Calculated properties

* single He atom inserted into amorphous Ru50Ta50, in one simulation cell, at the energetically most favorable site, 1.98, 2.13 and 2.56 Å from neighboring Ta atoms: r2SCAN (remark: a learned potential made the glass) vibrational frequency of He in the fixed host (lowest of three modes) 407 cm⁻¹, vibrational frequency of He in the fixed host (middle of three modes) 449 cm⁻¹, vibrational frequency of He in the fixed host (highest of three modes) 593 cm⁻¹